isolated neutral Cl–Sc diatomic system, lowest-energy state found, ratio of the interatomic potential to the unscreened nuclear repulsion by scalar-relativistic r2SCAN (remark: not checked against measurements) -> screening function φ(0.15 Å) 0.356, screening function φ(0.2 Å) 0.273, screening function φ(0.25 Å) 0.219, screening function φ(0.3 Å) 0.177, screening function φ(0.35 Å) 0.141, screening function φ(0.4 Å) 0.114
isolated neutral Ag–I diatomic system, lowest-energy state found, ratio of the interatomic potential to the unscreened nuclear repulsion by scalar-relativistic r2SCAN (remark: not checked against measurements) -> screening function φ(0.8 Å) 0.0156, screening function φ(0.9 Å) 0.0112, screening function φ(1 Å) 0.00788, screening function φ(1.1 Å) 0.00547, screening function φ(1.2 Å) 0.00378, screening function φ(1.3 Å) 0.00261
isolated neutral H–Pd diatomic system, lowest-energy state found, ratio of the interatomic potential to the unscreened nuclear repulsion by scalar-relativistic r2SCAN (remark: not checked against measurements) -> screening function φ(0.05 Å) 0.655, screening function φ(0.07 Å) 0.573, screening function φ(0.1 Å) 0.476, screening function φ(0.125 Å) 0.411, screening function φ(0.15 Å) 0.358, screening function φ(0.2 Å) 0.280
isolated neutral Ba–Ta diatomic system, lowest-energy state found, ratio of the interatomic potential to the unscreened nuclear repulsion by scalar-relativistic r2SCAN (remark: not checked against measurements) -> screening function φ(0.9 Å) 0.00749, screening function φ(1 Å) 0.00530, screening function φ(1.1 Å) 0.00377
isolated neutral F–Ar diatomic system, lowest-energy state found, ratio of the interatomic potential to the unscreened nuclear repulsion by scalar-relativistic r2SCAN (remark: not checked against measurements) -> screening function φ(1.4 Å) 0.00353, screening function φ(1.5 Å) 0.00249, screening function φ(1.6 Å) 0.00168, screening function φ(1.8 Å) 0.000658, screening function φ(2 Å) 0.000164, screening function φ(2.2 Å) -3.72e-05
isolated neutral Ne–Ge diatomic system, lowest-energy state found, ratio of the interatomic potential to the unscreened nuclear repulsion by scalar-relativistic r2SCAN (remark: not checked against measurements) -> screening function φ(1.6 Å) 0.00111, screening function φ(1.8 Å) 0.000553, screening function φ(2 Å) 0.000267, screening function φ(2.2 Å) 0.000119, screening function φ(2.4 Å) 4.46e-05, screening function φ(2.6 Å) 9.2e-06
isolated neutral He–Ge diatomic system, lowest-energy state found, ratio of the interatomic potential to the unscreened nuclear repulsion by scalar-relativistic r2SCAN (remark: not checked against measurements) -> screening function φ(2.2 Å) 0.000236, screening function φ(2.4 Å) 0.000112
an isolated pair of neutral Xe and Bi atoms, lowest electronic state found, the interaction energy over the bare nuclei's repulsion by scalar-relativistic r2SCAN (remark: not checked against measurements; lacks spin-orbit coupling, which matters here) -> screening function φ(1.2 Å) 0.00332, screening function φ(1.3 Å) 0.00247, screening function φ(1.4 Å) 0.00186, screening function φ(1.5 Å) 0.00141, screening function φ(1.6 Å) 0.00108, screening function φ(1.8 Å) 0.000621
isolated neutral Be–Ge diatomic system, lowest-energy state found, ratio of the interatomic potential to the unscreened nuclear repulsion by scalar-relativistic r2SCAN (remark: not checked against measurements) -> screening function φ(0.8 Å) 0.0268, screening function φ(0.9 Å) 0.0197, screening function φ(1 Å) 0.0147, screening function φ(1.1 Å) 0.0111, screening function φ(1.2 Å) 0.00814, screening function φ(1.3 Å) 0.00577
isolated neutral S–Sn diatomic system, lowest-energy state found, ratio of the interatomic potential to the unscreened nuclear repulsion by scalar-relativistic r2SCAN (remark: not checked against measurements) -> screening function φ(1.2 Å) 0.00564, screening function φ(1.3 Å) 0.00396, screening function φ(1.4 Å) 0.00263, screening function φ(1.5 Å) 0.00160, screening function φ(1.6 Å) 0.000798, screening function φ(1.8 Å) -0.000242
isolated neutral Al–Nb diatomic system, lowest-energy state found, ratio of the interatomic potential to the unscreened nuclear repulsion by scalar-relativistic r2SCAN (remark: not checked against measurements) -> screening function φ(1.1 Å) 0.00978, screening function φ(1.2 Å) 0.00693, screening function φ(1.3 Å) 0.00488, screening function φ(1.4 Å) 0.00345, screening function φ(1.5 Å) 0.00237, screening function φ(1.6 Å) 0.00159
isolated neutral Ga–Ba diatomic system, lowest-energy state found, ratio of the interatomic potential to the unscreened nuclear repulsion by scalar-relativistic r2SCAN (remark: not checked against measurements) -> screening function φ(0.7 Å) 0.0227, screening function φ(0.8 Å) 0.0156, screening function φ(0.9 Å) 0.0107, screening function φ(1 Å) 0.00757, screening function φ(1.1 Å) 0.00549, screening function φ(1.2 Å) 0.00405
isolated neutral H–Rh diatomic system, lowest-energy state found, ratio of the interatomic potential to the unscreened nuclear repulsion by scalar-relativistic r2SCAN (remark: not checked against measurements) -> screening function φ(1.2 Å) -0.00253, screening function φ(1.3 Å) -0.00473
isolated neutral Li–Na diatomic system, lowest-energy state found, ratio of the interatomic potential to the unscreened nuclear repulsion by scalar-relativistic r2SCAN (remark: not checked against measurements) -> screening function φ(1.2 Å) 0.0146, screening function φ(1.3 Å) 0.0116, screening function φ(1.4 Å) 0.00937, screening function φ(1.5 Å) 0.00761, screening function φ(1.6 Å) 0.00612, screening function φ(1.8 Å) 0.00356
isolated neutral Ge–Ru diatomic system, lowest-energy state found, ratio of the interatomic potential to the unscreened nuclear repulsion by scalar-relativistic r2SCAN (remark: not checked against measurements) -> screening function φ(0.7 Å) 0.0220, screening function φ(0.8 Å) 0.0152, screening function φ(0.9 Å) 0.0107, screening function φ(1 Å) 0.00751, screening function φ(1.1 Å) 0.00520, screening function φ(1.2 Å) 0.00352
isolated neutral O–Cu diatomic system, lowest-energy state found, ratio of the interatomic potential to the unscreened nuclear repulsion by scalar-relativistic r2SCAN (remark: not checked against measurements) -> screening function φ(0.9 Å) 0.0120, screening function φ(1 Å) 0.00747, screening function φ(1.1 Å) 0.00419, screening function φ(1.2 Å) 0.00189, screening function φ(1.3 Å) 0.000354, screening function φ(1.4 Å) -0.000625
isolated neutral La–Tl diatomic system, lowest-energy state found, ratio of the interatomic potential to the unscreened nuclear repulsion by scalar-relativistic r2SCAN (remark: not checked against measurements) -> screening function φ(0.9 Å) 0.00794, screening function φ(1 Å) 0.00557, screening function φ(1.1 Å) 0.00393
an isolated pair of neutral Be and In atoms, lowest electronic state found, the interaction energy over the bare nuclei's repulsion by scalar-relativistic r2SCAN (remark: not checked against measurements) -> screening function φ(0.125 Å) 0.397, screening function φ(0.15 Å) 0.347, screening function φ(0.2 Å) 0.275, screening function φ(0.25 Å) 0.219, screening function φ(0.3 Å) 0.174, screening function φ(0.35 Å) 0.139
isolated neutral Zn–Nb diatomic system, lowest-energy state found, ratio of the interatomic potential to the unscreened nuclear repulsion by scalar-relativistic r2SCAN (remark: not checked against measurements) -> screening function φ(1.3 Å) 0.00264, screening function φ(1.4 Å) 0.00189, screening function φ(1.5 Å) 0.00135, screening function φ(1.6 Å) 0.000951, screening function φ(1.8 Å) 0.000448, screening function φ(2 Å) 0.000172
isolated neutral Mn–Xe diatomic system, lowest-energy state found, ratio of the interatomic potential to the unscreened nuclear repulsion by scalar-relativistic r2SCAN (remark: not checked against measurements) -> screening function φ(0.7 Å) 0.0237, screening function φ(0.8 Å) 0.0169, screening function φ(0.9 Å) 0.0123, screening function φ(1 Å) 0.00880, screening function φ(1.1 Å) 0.00632, screening function φ(1.2 Å) 0.00465
isolated neutral Co–Xe diatomic system, lowest-energy state found, ratio of the interatomic potential to the unscreened nuclear repulsion by scalar-relativistic r2SCAN (remark: not checked against measurements) -> screening function φ(0.7 Å) 0.0227, screening function φ(0.8 Å) 0.0160, screening function φ(0.9 Å) 0.0110
Zn–Zn pair (neutral atoms, isolated), lowest-energy state found, ratio of the interatomic potential to the unscreened nuclear repulsion by scalar-relativistic r2SCAN (remark: not checked against measurements) -> screening function φ(0.25 Å) 0.180, screening function φ(0.3 Å) 0.141, screening function φ(0.35 Å) 0.111, screening function φ(0.4 Å) 0.0853, screening function φ(0.45 Å) 0.0667, screening function φ(0.5 Å) 0.0533
an isolated pair of neutral Sr and Au atoms, lowest electronic state found, the interaction energy over the bare nuclei's repulsion by scalar-relativistic r2SCAN (remark: not checked against measurements) -> screening function φ(0.35 Å) 0.0824, screening function φ(0.4 Å) 0.0649, screening function φ(0.45 Å) 0.0513, screening function φ(0.5 Å) 0.0405, screening function φ(0.6 Å) 0.0262, screening function φ(0.7 Å) 0.0178
an isolated pair of neutral Cu and Cd atoms, lowest electronic state found, the interaction energy over the bare nuclei's repulsion by scalar-relativistic r2SCAN (remark: not checked against measurements) -> screening function φ(0.3 Å) 0.130, screening function φ(0.35 Å) 0.102, screening function φ(0.4 Å) 0.0813, screening function φ(0.45 Å) 0.0659, screening function φ(0.5 Å) 0.0527, screening function φ(0.6 Å) 0.0332
Mg–Mg pair (neutral atoms, isolated), lowest-energy state found, ratio of the interatomic potential to the unscreened nuclear repulsion by scalar-relativistic r2SCAN (remark: not checked against measurements) -> screening function φ(0.8 Å) 0.0378, screening function φ(0.9 Å) 0.0267, screening function φ(1 Å) 0.0195, screening function φ(1.1 Å) 0.0149, screening function φ(1.2 Å) 0.0118, screening function φ(1.3 Å) 0.00969
an isolated pair of neutral Be and Kr atoms, lowest electronic state found, the interaction energy over the bare nuclei's repulsion by scalar-relativistic r2SCAN (remark: not checked against measurements) -> screening function φ(0.35 Å) 0.152, screening function φ(0.4 Å) 0.126, screening function φ(0.45 Å) 0.104, screening function φ(0.5 Å) 0.0862, screening function φ(0.6 Å) 0.0610, screening function φ(0.7 Å) 0.0453
isolated neutral V–Nb diatomic system, lowest-energy state found, ratio of the interatomic potential to the unscreened nuclear repulsion by scalar-relativistic r2SCAN (remark: not checked against measurements; r2SCAN's free V atom has a configuration that isn't the lowest in CCSD(T)) -> screening function φ(0.9 Å) 0.0113, screening function φ(1 Å) 0.00732, screening function φ(1.1 Å) 0.00468, screening function φ(1.2 Å) 0.00289, screening function φ(1.3 Å) 0.00167, screening function φ(1.4 Å) 0.000846
an isolated pair of neutral K and Lu atoms, lowest electronic state found, the interaction energy over the bare nuclei's repulsion by scalar-relativistic r2SCAN (remark: not checked against measurements) -> screening function φ(0.3 Å) 0.121, screening function φ(0.35 Å) 0.0937, screening function φ(0.4 Å) 0.0738, screening function φ(0.45 Å) 0.0581, screening function φ(0.5 Å) 0.0460, screening function φ(0.6 Å) 0.0301
an isolated pair of neutral Hf and Pt atoms, lowest electronic state found, the interaction energy over the bare nuclei's repulsion by scalar-relativistic r2SCAN (remark: not checked against measurements) -> screening function φ(1 Å) 0.00348
isolated neutral V–In diatomic system, lowest-energy state found, ratio of the interatomic potential to the unscreened nuclear repulsion by scalar-relativistic r2SCAN (remark: not checked against measurements; r2SCAN's free V atom has a configuration that isn't the lowest in CCSD(T)) -> screening function φ(1.6 Å) 0.00130, screening function φ(1.8 Å) 0.000573, screening function φ(2 Å) 0.000161, screening function φ(2.2 Å) -6.77e-05, screening function φ(2.4 Å) -0.000185
isolated neutral Ca–Rb diatomic system, lowest-energy state found, ratio of the interatomic potential to the unscreened nuclear repulsion by scalar-relativistic r2SCAN (remark: not checked against measurements) -> screening function φ(3.25 Å) 0.000114, screening function φ(3.5 Å) 2.96e-05, screening function φ(3.75 Å) -3.8e-05
isolated neutral P–Ar diatomic system, lowest-energy state found, ratio of the interatomic potential to the unscreened nuclear repulsion by scalar-relativistic r2SCAN (remark: not checked against measurements) -> screening function φ(1.6 Å) 0.00295, screening function φ(1.8 Å) 0.00179, screening function φ(2 Å) 0.00130, screening function φ(2.2 Å) 0.00114, screening function φ(2.4 Å) 0.000708, screening function φ(2.6 Å) 0.000421